Computed values

Crystal	System	Method	Remark	Result
bare rutile SnO$_2$(110)	ordered monolayer of C6H6O (R-OH → RO* + H*, R = phenyl, H* on a surface anion), 3.11 molecules per nm², 2 per cell	optB88-vdW on rev-vdW-DF2 geometries	not checked against measurements; sensitive to the slab's thickness	average reaction energy per adsorbate (uncoated surface and gas as reference, negative = favourable) -2.19 eV
single W adatom on the W_0.75Ir_0.25 surface alloy on W(110) (alloyed in the top layer only)	-	PBEsol	the same calculation in r2SCAN+rVV10 missed its lab check on metal adatoms; the added element's arrangement is assumed	ΔE$_{ads}$ from the free atom (negative = exothermic) -7.867 eV